We ran r²SCAN on interstitial C at the coincidence interface of B20 CoSi(001) with Ru(0001) (solute coverage 1 atom per 0.96 nm², 5:15 coincidence cell, 11.6° rotation, Ru strained 2.5% and -1.4%) (remark: not checked against measurements; an idealized interface, with no sites tried inside the Ru; the host has moments that may be an artifact; the interface was relaxed in a higher electronic state; the conductor would break within itself first) and found that its free-surface segregation energy from an interstitial site in bulk CoSi (negative if bound) (solute on the Ru fracture surface) is -4.51 eV.

When interstitial H in amorphous In2O3 (180-atom sample no. 6, Fermi level at the conduction band minimum, against ½H2) is calculated with HISS (remark: a learned potential made the glass; not checked against measurements), the ΔE<sub>f</sub> of the most stable configuration among the sites, q = +1 is -1.19 eV and the ΔE<sub>f</sub>(q = -1) at the lowest-energy site, with q = -1 limited to the hydride is 0.47 eV.

When the reaction Hf(NMe2)4 → Hf(NMe2)3* + NMe2* (Hf(NMe2)4 = tetrakis(dimethylamido)hafnium) at a full inhibitor layer of thiophene (bound by thiophene → C4H4S*; 2.5 per nm²) on bare Ru(0001) (1.57 nm² cell) is calculated with rev-vdW-DF2//r2SCAN+rVV10 (remark: not checked against measurements; from a constrained structure, not a true saddle), the transition-state energy referenced to the reactants at infinite separation is 1.90 eV, the barrier height measured from the adsorbed state is 2.70 eV and the inhibitor-induced shift in transition-state energy (inhibited minus uninhibited surface, each at its best site) is 4.46 eV.

When acetylacetonate transfer from adsorbed Al(acac) to the Mo(110) surface to leave a bare Al adatom (acac: acetylacetonate) is calculated with RPBE//rev-vdW-DF2 (remark: DFT didn't follow the whole path), the forward barrier E<sub>a</sub>,fwd, referenced to the adsorbed reactant is 0.58 eV.

We ran transition-state theory on rev-vdW-DF2//r2SCAN+rVV10 on the reaction HfI4 → HfI3* + I* at a full inhibitor layer of acetic acid (bound by AcOH → C2H3O2* + ½ H2; 6.7 per nm²) on clean (111) facet of Cu (lateral cell area 1.48 nm², under 10 Pa of gas) (remark: not checked against measurements; a higher saddle may lie on the way; from a constrained structure, not a true saddle; the inhibitors move aside, over an unknown barrier; the top may be a constrained point on the way into the layer; with estimated vibrations) and found that its base-10 logarithm of the unimolecular rate constant from the adsorbed state in s⁻¹ at 250 °C is 4.4.

We ran r2SCAN + transition-state theory with a kT/h prefactor on an N dangling bond (backed by two Ga and one Al) near the interface of SiO<sub>2</sub> on the polar faces of Al<sub>0.25</sub>Ga<sub>0.75</sub>N (0.8 Å into the Al0.25Ga0.75N from interface 2, the N face, (000-1), of Al0.25Ga0.75N against SiO2, total charge 0, reaction: N• + H2 → N-H + H) (remark: one path at one site in one model; not checked against measurements) and found that its log10 of the reverse-reaction rate per second with zero-point vibrational energy correction, 125 °C is 4.7 and its log10 of the reverse-reaction rate per second with zero-point vibrational energy correction, 400 °C is 8.3.

We ran PBE0-D3(BJ)//ωB97X-D3(BJ) on electron-impact cracking of GeCl<sub>2</sub>(NH<sub>2</sub>) gas to GeCl<sub>2</sub>⁺ + NH<sub>2</sub> + 2e⁻ (remark: not checked against measurements) and found that its thermodynamic energy threshold E<sub>thr</sub> at 0 K is 11.68 eV.

When the loss of one H atom from adsorbed CH<sub>3</sub>CHCH<sub>2</sub> to the Rh(111) surface, leaving CH<sub>2</sub>CHCH<sub>2</sub>* and H* is calculated with harmonic transition-state theory on rev-vdW-DF2 (remark: this method missed its lab check on barriers), the base-10 logarithm of the forward reaction rate constant in s⁻¹ at 200 °C is 9.9, the base-10 logarithm of the forward reaction rate constant in s⁻¹ at 300 °C is 10.4, the base-10 logarithm of the forward reaction rate constant in s⁻¹ at 400 °C is 10.7, the log10 of the reverse rate constant in s⁻¹ at 300 °C, per site at unit coverages is 6.4 and the log₁₀ of the surface reaction probability per collision from the gas phase at 300 °C is 0.0.

When SrHfO<sub>3</sub> (perovskite, 8 f.u.) with La-for-Sr substitution (×2) and Sr vacancy (×1) (lowest-energy configuration found, zero stress, space group Pm, pseudocubic axes with a ≤ b ≤ c) is calculated with r2SCAN+rVV10 (remark: not checked against measurements; includes local shifts around the defects), the polar displacement parallel to a averaged over hafnium sites is 0.000 angstrom, the average Hf polar off-centering along b is 0.007 angstrom, the c component of the average Hf polar displacement is 0.010 angstrom and the ionic contribution to the polarization based on formal charges is 2.9 μC cm⁻².

We ran HISS on oxygen vacancy (V_O) close to the interface between amorphous HfO<sub>2</sub> and amorphous In<sub>2</sub>O<sub>3</sub> (0.5 Å from interface 2 in a-In<sub>2</sub>O<sub>3</sub>, coordinated by 1 Hf and 2 In) (remark: one site in one model; one charge is only metastable; the glass itself may hold the carrier; the same calculation in HSE06 missed its lab check) and found that its thermodynamic charge-state transition energy (+1/0) measured from the valence band top of amorphous In<sub>2</sub>O<sub>3</sub> is 3.01 eV.

When the electron-impact fragmentation of Mo(O<sub>2</sub>CH)<sub>2</sub> gas into the positive ion Mo(O<sub>2</sub>CH)⁺ and the negative ion O<sub>2</sub>CH⁻ is calculated with PBE0-D3(BJ)//ωB97X-D3(BJ) (remark: not checked against measurements), the thermodynamic energy threshold E<sub>thr</sub> at 0 K is 8.71 eV.

When the surface species SiH<sub>3</sub>OCH(CH<sub>2</sub>N(CH<sub>3</sub>)<sub>2</sub>)(CH<sub>3</sub>) on Si-terminated NiSi<sub>2</sub>(111) is calculated with r2SCAN+rVV10//rev-vdW-DF2 (remark: the same calculation in rev-vdW-DF2 missed its lab check; some starts fell apart, so it may be short-lived), the adsorption energy (negative values indicate binding) is -1.00 eV and the formation energy against CH<sub>4</sub>(g), NH<sub>3</sub>(g), H<sub>2</sub>O(g), SiH<sub>4</sub>(g) and H<sub>2</sub>(g) is 3.37 eV.

When copper at the silicon position (CuSi) in 3C-silicon carbide (space group #216) is calculated with r2SCAN with HSE06 band edges (remark: such peaks were too low in GaN; this method missed its lab check on levels), the emission maximum assuming radiative hole capture by a center of charge -1 is 1.36 eV.

We ran r²SCAN on a free-standing 0.62 nm diameter [001] nanowire of orthorhombic platinum silicide (space group #62) (modeled as a periodic Pt<sub>6</sub>Si<sub>6</sub> cell of 12 atoms) and found that its fraction of bulk bonds broken in the ideal cut (bond cutoff 2.9 Å) is 42 % and its proportion of under-coordinated atoms in the unrelaxed, as-cut geometry is 100 %.

When an adlayer of atomic Br on Si/Ti-terminated C54-TiSi2(131) (axes a < b < c) (1.11 nm² cell) is calculated with rev-vdW-DF2, the work function for an areal density of 4.5 adsorbates per nm² is 5.46 eV, the average net Bader charge on each adsorbate at 4.5 nm^-2 is -0.49 e, the work function for an areal density of 5.4 adsorbates per nm² is 5.40 eV, the average net Bader charge on each adsorbate at 5.4 nm^-2 is -0.49 e, the work function for an areal density of 7.2 adsorbates per nm² is 5.39 eV and the average net Bader charge on each adsorbate at 7.2 nm^-2 is -0.51 e.

We ran HSE on manganese at the gallium position (MnGa) in gallium nitride (charge 0, spin 2, about C3v symmetry, nucleus: Ga with 4 N at 1.93 to 1.96 Å, 3.19 Å from the atom with the most spin, mean of 6 alike) (remark: the isotropic part lacks core polarization) and found that its isotropic hyperfine parameter a(⁶⁹Ga) is 12.8 MHz and its ⁶⁹Ga anisotropic hyperfine parameter b (A∥ = a + 2b) is 0.89 MHz.

When a Zn atom (neighbours O at 1.94, 1.99, 2.01 and 2.09 Å; H at 2.18 Å; nearest metal Zn at 2.69 Å; 2.18 Å from the defect) at interstitial H (charge 0; as H on metal; nearest metals Zn at 1.9 Å, Zn at 2.2 Å, Zn at 2.7 Å, Zn at 2.7 Å and Zn at 2.9 Å) in amorphous ternary oxide containing indium and zinc in a mole ratio of 1 to 3 is calculated with LAK on r2SCAN geometries (remark: a learned potential made the glass; the isotropic part lacks core polarization; this form is never the stable one in HSE06), the ⁶⁷Zn Fermi contact coupling constant is -24.7 MHz, the ⁶⁷Zn HFC tensor principal value of least magnitude is -22.2 MHz, the intermediate-magnitude principal value of the ⁶⁷Zn hyperfine tensor is -24.4 MHz and the ⁶⁷Zn hyperfine coupling A<sub>zz</sub> (largest-magnitude principal value) is -27.4 MHz.

We ran r2SCAN+rVV10 on a surface Co atom (bonded to H and 7 Si, and to B of the adsorbate; 0.4 Å below the adsorbate-free surface's top heavy atom) beside reacted B2H6 (split into B2H5 (on Co and Si) and H (on Co)) on clean CoSi<sub>2</sub>(111) surface with Si–Co–Si trilayer termination (adsorption density 0.91 nm⁻²) (remark: other products may be lower) and found that its cobalt–hydrogen bond length is 1.60 angstrom, its shortest Co–Si bond length is 2.30 angstrom, its longest Co-Si bond distance is 2.50 angstrom and its Co(surface)-B(adsorbate) bond distance is 2.08 angstrom.

When the gas-phase dissociation ScCl2(OEt) → ScCl2 + OEt is calculated with r2SCAN-D4//ωB97X-D3(BJ) (remark: not checked against measurements; a structure keeps a stray imaginary mode), the bond dissociation energy (BDE) at 0 K is 4.97 eV.

When magnesium at the gallium position (MgGa) in beta-gallium oxide (at the Ga site with 6 O neighbors (average distance 2.00 Å), spin moment 1 μB in the 0 charge state and 0 μB in the -1 charge state) is calculated with DD-r2SCAN (remark: the carrier changes its orbital on the way; the host also self-traps holes; this level is far from its measurements; from an extrapolated curve; such barriers missed their lab check, and real ones can be far lower), the classical barrier for hole capture at charge state -1 (configuration-coordinate diagram) is 0.02 eV.

When the elementary step CH<sub>3</sub>CHCH* → CH<sub>3</sub>CCH* + H* on the Al-terminated (110) surface of γ-TiAl is calculated with rev-vdW-DF2 (remark: this method missed its lab check; the saddle is mainly another motion than the bond's breaking), the forward barrier E<sub>a</sub>,fwd, referenced to the adsorbed reactant is 0.52 eV.

We ran a collision-limit estimate on r2SCAN-D4//PBE0-D3(BJ) on the gas-phase reaction [Ga(NEt2)3]2 → 2 Ga(NEt2)3 (remark: not checked against measurements) and found that its common logarithm of an upper bound on the high-pressure-limit rate constant in s⁻¹ at 200 °C is 7.4, its common logarithm of an upper bound on the high-pressure-limit rate constant in s⁻¹ at 300 °C is 9.9 and its common logarithm of an upper bound on the high-pressure-limit rate constant in s⁻¹ at 400 °C is 11.6.

When a Ga atom (neighbours O at 1.83, 1.86 and 1.86 Å; H at 1.63 Å; nearest metal Zn at 2.90 Å; 1.63 Å from the defect) at an O vacancy holding one H (charge +1; as H on metal; the missing O was bonded to 2 In, 1 Ga and 1 Zn; nearest metals Ga at 1.8 Å, In at 2.2 Å, In at 2.3 Å, Zn at 2.4 Å and In at 3.6 Å) in amorphous InGaZnO4 (cooled at 270 K/ps) is calculated with HSE06 ΔSCF on r2SCAN geometries (remark: not checked against measurements; a learned potential made the glass; without the cell's charged background, about 0.2 eV higher per unit of positive charge), the core-electron binding energy shift ΔCEBE of Ga 2p from the Ga mean in the defect-free film is 0.08 eV.

We ran r2SCAN on HSE06 geometries on lanthanum at the hafnium position neighboring hydrogen in an interstitial position (La<sub>Hf</sub>–H<sub>i</sub>) in monoclinic hafnium oxide (charge state +1, total spin 1/2, approximate point group C1) and found that its total spin-up minus spin-down population of the H atoms is 0.00 electrons, its total spin-up minus spin-down population of the Hf atoms is -0.03 electrons, its total spin-up minus spin-down population of the La atoms is 0.03 electrons and its total spin-up minus spin-down population of the O atoms is 1.00 electrons.